DFT results

compound; system; theory; Co Hirshfeld charge [e]; per-atom Cl Hirshfeld charge [e]; Hirshfeld fragment charge, THF [e]; integrated spin density on the Co atom (Hirshfeld partitioning); Hirshfeld ρs per Cl atom; Hirshfeld spin population on the tetrahydrofuran ligand
gaseous CoCl2(thf)⁺; quintet, cation of: dichloro(tetrahydrofuran)cobalt; ωB97X-D3(BJ); 0.53; -0.01; 0.49; 2.92; 0.46; 0.16